Simulation summary

compound	symmetry	case	functional	remark	result
intermediate of the gas-phase ligand exchange Ta((CH3)3CN)(N(CH3)2)3 + SiH2Cl2 → Ta((CH3)3CN)(N(CH3)2)2Cl + SiH2ClN(CH3)2	-	total spin 0, having both the existing and the new bonds	ωB97X-D3(BJ)	-	entropy relative to the separated reactants at 298 K and 1 bar -194.4 J/(mol K); Σq_Hirshfeld (atoms of reactant 1) 0.17 e
amorphous Ga-Zn mixed oxide with a molar Ga-to-Zn ratio of 1:1	-	O atom (bonded to 1 Ga and 2 Zn; to 2 Ga and 2 Zn without the defect; 2.98 Å from the defect) at an O vacancy holding two H (charge +2; as one H on metal and a hydroxyl; the missing O was bonded to 2 Ga and 1 Zn; nearest metals Ga at 1.9 Å, Ga at 1.9 Å, Ga at 3.5 Å, Zn at 3.8 Å and Ga at 3.8 Å)	HSE06 on r2SCAN geometries	such values missed their lab check; a learned potential made the glass; includes a lasting rearrangement of the glass	oxygen-17 quadrupolar coupling C_Q -4.61 MHz
non-crystalline Al2O3 confined between the (001) faces of two TaN electrodes	-	Al atom (bonded to 3 O at 1.75 to 1.79 Å and 1 N at 1.76 Å; 2.4 Å into the amorphous Al2O3 from the electrode's outer plane) in a stack	r2SCAN ΔSCF	atoms' shifts narrowly missed their lab check; one small model of the interface; the stack has a lower, rebuilt form; the shift's zero is unsure by a few tenths of an eV; the frozen core made Al's shifts 12% off in test molecules	Al 2p binding energy shift relative to the average in amorphous Al2O3 at 3 to 5.5 Å from the metal -1.20 eV
antipolar orthorhombic Pbca HfO2 with cation fractions of 6.25% lanthanum and 6.25% vanadium	-	0 GPa, Hf28La2V2O64 quasirandom supercell, single configuration	HSE06 on r2SCAN+rVV10 geometries	not checked against measurements	ΔE relative to the polar Pca2_1 phase 21.4 meV per formula unit
As1 Ga1	-	complex formed by silicon incorporated on the arsenic sublattice and silicon incorporated on the arsenic sublattice, charge -1, spin 1/2, about C2v symmetry, nucleus: Ga with 2 Si at 2.43 to 2.44 Å and 2 As at 2.46 Å, 2.43 Å from the atom with the most spin	HSE	probably depends on the cell's size; the isotropic part lacks core polarization	Fermi contact term for ⁶⁹Ga -123 MHz; Ga-69 dipolar hyperfine constant A_dip (A∥ = A_iso + 2A_dip) 37.0 MHz
interstitial H near the interface of amorphous La2O3 on amorphous SiO2	-	4.0 Å into the amorphous La2O3 from interface 1, bonded to 1 O at charge +2, bonded to 2 La at charge -1	TASK	one site in one model; shallow levels aren't counted; its depth differs with its charge	energetically favored charge state with the Fermi level at the top of the valence band of amorphous La2O3 1 e; stable charge state with the Fermi level at the conduction band minimum of a-La2O3 -1 e
amorphous mixed oxide of indium, gallium and zinc in the atomic proportions 2:3:1	-	O atom (bonded to 2 In and 2 Zn; 3.85 Å from the defect) at an O vacancy holding one H (charge -1; as H on metal; the missing O was bonded to 2 In, 1 Ga and 1 Zn; nearest metals In at 1.7 Å, Zn at 2.2 Å, Ga at 2.3 Å, In at 3.1 Å and Ga at 3.4 Å)	LAK on r2SCAN geometries	such values missed their lab check; a learned potential made the glass; it may ionize in a larger cell; metals trap two of the electrons, and in HSE06 such forms are almost never as stable as charge +1	oxygen-17 quadrupolar coupling C_Q 1.96 MHz
Hf1 O4 Zr1	Pc	complex formed by lanthanum incorporated on the hafnium sublattice and carbon incorporated on the oxygen sublattice, polar orthorhombic phase, Hf and Zr in alternate (001) planes, charge -1, at a 4-fold site of O, C1 symmetry, local vibrational mode: the only one, an asymmetric Zr-C-Hf stretch	r²SCAN	its lab check passed, but had no case like this	harmonic vibrational wavenumber 862 cm⁻¹; harmonic vibrational wavenumber after ¹²C → ¹³C isotopic substitution of the defect's C 834 cm⁻¹
clean (0001) surface of β-Si3N4	-	C atom (in C8H21N2Si; bonded to 3 H and C; one of 4 alike) of reacted SiH2(NEt2)2 (split into C8H21N2Si (on N and Si) and H (on Si)), 0.67 nm⁻² coverage	PBEsol ΔSCF on r2SCAN+rVV10 geometries	its lab check passed, but had no case like this; the surface is metastable, as it has a lower form; other products may be lower	BE(C 1s) relative to E_vac of the surface prior to adsorption (single-line experimental calibration) 290.84 eV
hydroxylated monoclinic HfO2(001) surface (7.6 bridging OH/nm²)	-	C atom (in C5H7O2; bonded to O and 2 C; one of 2 alike) of reacted acetylacetone (enol) (split into C5H7O2 (on Hf) and H (on O)), 0.95 nm⁻² coverage	r2SCAN ΔSCF on r2SCAN+rVV10 geometries	not checked against measurements; other products may be lower	C 1s binding energy shift referenced to the C bonded to O and 2 C in gas-phase Hacac, C-O bond length 1.25 Å, C-C bond lengths 1.43 to 1.50 Å -1.00 eV; initial-state part of the C 1s shift (relative to C bonded to O and 2 C in gaseous Hacac, C-O 1.25 Å, C-C 1.43 to 1.50 Å) 0.20 eV; final-state (screening) part of the C 1s shift (relative to C bonded to O and 2 C in gaseous Hacac, C-O 1.25 Å, C-C 1.43 to 1.50 Å) -1.20 eV
bilayer of GaSe-type Ga2SSe (S-Ga-Ga-Se from the bottom) on SnS2 in AbC AccA stacking	-	sites labeled bottom to top, uppercase for anions and lowercase for cations, strained to the same lattice parameter	LDA	not checked against measurements	van der Waals gap (distance between facing atomic planes) 2.922 Å; electrostatic potential offset between vacuum plateaus (top minus bottom) 299.8 mV; interlayer C-mode frequency (rigid-layer approximation) 17.7 cm⁻¹; LB mode frequency (rigid-layer approximation) 31.2 cm⁻¹
P_Si close to the SiO2–Si(001) interface	-	d_int = 2.7 Å (in Si, from interface #1)	TASK	one site in one model; includes a wider rearrangement of the stack; the same calculation in HSE06 missed its lab check	E(+1/0) − EV, with EV of Si 0.42 eV
cubic In1 P1	F-43m	cleavage along the (100) plane, complementary P- and In-terminated surfaces, initial interplanar distance 1.48 Å at the cleavage plane	PBEsol on rescaled r2SCAN geometries	not checked against measurements; may be of another magnetic state; may depend on the slab's thickness	sum of the unrelaxed surface energies of the two cleavage faces (γ1 + γ2) 3.56 J/m^2
Al2O3 on SiO2 (both amorphous)	-	O atom (bonded to 2 Si at 1.61 to 1.62 Å with an angle of 124°; 5.2 Å from the defect's centre; 2.7 Å into the amorphous SiO2 from the interface) at an O vacancy (charge 0; 0.5 Å into the amorphous Al2O3 from the interface) in a stack	HSE06 ΔSCF	atoms' shifts narrowly missed their lab check; one small model of the interface	ΔEB(O 1s) relative to the same atom in the defect-free system -0.04 eV
amorphous In-Zn mixed oxide with a molar In-to-Zn ratio of 1:1	-	O atom (bonded to 4 Zn at 1.93 to 2.11 Å), pristine structure from quench run 5	r2SCAN with semicore states	such values missed their lab check; a learned potential made the glass	oxygen-17 quadrupolar coupling C_Q -3.77 MHz
amorphous Ga2O3	-	O atom (bonded to 3 Ga; 3.20 Å from the defect) at an O vacancy holding one H (charge -1; as H on metal; the missing O was bonded to 3 Ga; nearest metals Ga at 1.7 Å, Ga at 1.9 Å, Ga at 2.1 Å, Ga at 3.1 Å and Ga at 3.3 Å)	r²SCAN	not checked against measurements; a learned potential made the glass; metals trap two of the electrons; includes a lasting rearrangement of the glass; without the cell's charged background, about 0.2 eV higher per unit of positive charge; with the core hole its sign may differ	O 1s BE shift (initial state only) vs. mean O BE of the defect-free film 0.16 eV; O 1s BE shift (initial state only, same atom, defective minus pristine) 0.02 eV
polar orthorhombic (Pca21) HfO2 with Lu on 6.25% of the cation sites and compensating vacancies on 1.56% of the O sites	-	(001) film at -2% biaxial strain, one quasi-random Hf30Lu2O63 cell, lowest unconstrained path found for polarization reversal in 32 formula units	HSE06 on r2SCAN+rVV10 geometries	not checked against measurements; the path passes a structure below both polar states	polarisation switching barrier 30.9 meV per formula unit
low-density amorphous InGaZnO4 (4.75 g/cm³) with one O atom replaced by N	-	where the host O had one 1.84 Å bond to Ga and two bonds to In of 2.04 and 2.11 Å	DD-PBE0	a learned potential made the glass; not checked against measurements, and a related check on crystals missed; one site in one model	Ec − ε(−1/+1) 1.16 eV; ε(−1/+1) − Ev 2.92 eV
PtSe2-supported ZrSSe layer (S-Zr-Se bottom to top) under the AbC AbC → AbC BcA sliding transition	-	sites labeled bottom to top, uppercase for anions and lowercase for cations, strained to the same lattice parameter	r2SCAN+rVV10	not checked against measurements	a-axis lattice constant 3.709 Å; biaxial strain ε applied to the PtSe2 layer 0.59 %; equibiaxial strain of the ZrSSe layer, stacked S-Zr-Se from the bottom -0.65 %; size of the electrostatic potential jump across an isolated ZrSSe layer strained to this lattice 0.059 V; change in electrostatic potential difference across the slab (vacuum above minus vacuum below) -92.5 mV; switchable 2D polarization (half the absolute change in out-of-plane dipole moment per unit area) 0.409 pC/m
cubic C	Fd-3m	substitutional platinum, total spin moment of 0 μB in the +2 charge state and 1 μB in the +1 charge state	HISS	such barriers missed their lab check, and real ones can be far lower	hole capture barrier Eb (classical, CCD, initial charge state q = +1) 1.37 eV; non-radiative hole-capture barrier by Marcus theory, starting from charge state +1 0.96 eV
amorphous mixed oxide of indium, gallium and zinc in the atomic proportions 4:2:3	-	O atom (bonded to 1 In and 2 Ga; 2.71 Å from the defect) at an O vacancy with one H 2.7 Å away (charge -1; as H on metal; the missing O was bonded to 1 In, 1 Ga and 1 Zn; the metals nearest to the vacant site are Zn at 1.8 Å, In at 1.8 Å, In at 2.8 Å, In at 2.9 Å and Ga at 3.1 Å)	r²SCAN	such values missed their lab check; a learned potential made the glass; metals trap two of the electrons, and in HSE06 such forms are almost never as stable as charge +1	oxygen-17 quadrupolar coupling C_Q -4.19 MHz; quadrupolar asymmetry parameter ηQ 0.77
amorphous Ga-Zn mixed oxide with a molar Ga-to-Zn ratio of 5:1	-	Ga atom (neighbours O at 1.89, 1.90, 1.97 and 2.01 Å; H at 1.62 Å; nearest metal Ga at 2.97 Å; 1.62 Å from the defect) at an O vacancy holding two H (charge 0; as two H on metals; the missing O was bonded to 3 Ga; nearest metals Ga at 1.7 Å, Ga at 1.9 Å, Ga at 2.0 Å, Ga at 3.2 Å and Zn at 3.2 Å)	r2SCAN ΔSCF	not checked against measurements; a learned potential made the glass; includes a lasting rearrangement of the glass	core-electron binding energy shift ΔCEBE of Ga 2p from the Ga mean in the defect-free film -0.32 eV
AlN(10-10), with one OH on each top Al and one H on each top N	-	band of the Al-O stretch of O bonded to Al and Hf (mixed with the Hf-O stretch of O bonded to Al and Hf; one mode per cell) at the reacting site after the step O-H* + HfCl4 → O-HfCl3* + HCl, 0.9 nm² cell	rev-vdW-DF2	the product may have lower forms	ω_harm 898 cm⁻¹
SiO2(0001) (α-quartz) with 9.7 geminal silanols/nm², post-modified with 4.2 HCl/nm²	-	recoil ejection of H2O from the surface, 7.016 eV center-of-mass recoil of H2O along the outward normal, with its O atom 3.30 Å below the highest atom and 1 O-Si bond to the substrate, cell area 1.44 nm², T = 0 K, one trajectory	r2SCAN molecular dynamics	may be off, as the trajectory didn't conserve energy well	potential energy gain after 197.91 fs 5.75 eV; potential energy gain after 220.92 fs 6.08 eV; potential energy gain after 241.45 fs 5.04 eV
cubic Si	Fd-3m	(111) cleavage through a layer of interstitial N, Γ_N = 1.95 nm⁻² (1 per 4 primitive 2D cells), cell charge q = 0, cleaved between atomic planes spaced by 2.36 Å	r²SCAN	not checked against measurements; may depend on the slab's thickness; less certain, as the guest may lift the face's reconstruction	change in relaxed cleavage energy per nitrogen atom (energy of segregation from the crystal to the cleaved surface, negative means embrittlement) -2.19 eV; relaxed (W_sep − W_sep,pure)/W_sep,pure -22.6 %
Si-Br scission by OH⁻ (aq., Si(SiH3)3-Br cluster for post-halogen-etch Si)	-	with 4 extra water molecules treated explicitly, 1 mol L⁻¹ etchant, direct pathway involving no adduct	ωB97M-V/SMD//B3LYP-D4	this method missed its lab check; no saddle was found, so a constrained structure stands in for it	electronic energy of the transition state in which Si-O forms, Si-Br breaks and one H is transferred, measured from the separated reactants -27.0 kJ/mol
an N vacancy near the interface of Si3N4 on GaN(1-100)	-	0.5 Å into the GaN from interface 2, at a site bonded to 3 Ga + 1 Si	r²SCAN	one site in one model; the same calculation in HSE06 missed its lab check	+1/0 CTL relative to the GaN VBM 1.77 eV; 0/-1 CTL relative to the GaN VBM 1.90 eV
gas-phase reaction BMe2(OAc) → BMe2 + OAc	-	-	CCSD(T)//PBE0-D3(BJ)	not checked against measurements; the program warned about an electronic state	bond-breaking enthalpy at 298 K 563.3 kJ/mol
orthorhombic Ir1 Si1	Pnma	vacancy-mediated zinc diffusion, Si sublattice, paired with V_Si, lattice parameters b < a < c	RPBE on r2SCAN geometries	not checked against measurements; activation energies built on it missed their lab check	activation energy for migration in the [010] direction 0.94 eV; Em (3D), upper bound 1.66 eV; peak energy of the highest impurity–vacancy exchange step, measured from the most strongly bound impurity–vacancy pair 0.48 eV
amorphous In-Zn oxide (In:Zn = 5:1)	-	O atom (neighbours In at 2.14 Å (which has 5 O), In at 2.18 Å (6 O), In at 2.18 Å (6 O), In at 2.37 Å (6 O); 3.35 Å from the defect) at an O vacancy (charge +2; the missing O was bonded to 2 In and 1 Zn; nearest metals Zn at 2.1 Å, In at 2.5 Å, In at 2.5 Å, Zn at 2.6 Å and In at 3.4 Å)	r²SCAN	not checked against measurements; a learned potential made the glass; without the cell's charged background, about 0.2 eV higher per unit of positive charge; with the core hole its sign may differ	O 1s BE shift (initial state only) vs. mean O BE of the defect-free film -0.08 eV; O 1s BE shift (initial state only, same atom, defective minus pristine) 0.42 eV
4H-SiC:Se (P63mc, [Se] = 3.0×10²¹ cm⁻³, 6.25% of C sites)	-	neutral dopants periodically arranged on hexagonal sites (4 Si neighbors, symmetry 3m), undoped lattice constants from r2SCAN, SOC omitted	HSE06 on r2SCAN geometries	not checked against measurements; the structure may be peculiar to so small a cell; another form is close in energy, and other methods may prefer it	theoretical center of gravity of the in-gap impurity band relative to the valence-band maximum 1.01 eV; theoretical low-energy edge of the impurity band in the forbidden gap, measured from the VB top 0.00 eV; theoretical upper edge of the in-gap impurity band relative to the VBM 1.64 eV; filling fraction of the dopant-induced band in the gap 100 %; projection of the in-gap impurity band onto the Se atom 10 %; contribution of the atoms neighboring Se to the in-gap impurity band 37 %
Cd1 Te1	-	osmium incorporated on the cadmium sublattice, total spin moment of 2 μB in the 0 charge state and 3 μB in the -1 charge state	HSE	the spin is unsure	configuration-coordinate difference ΔQ between the q = 0 and q = -1 equilibrium geometries 4.51 amu^½ Å; max. atomic displacement, 0/-1 0.16 Å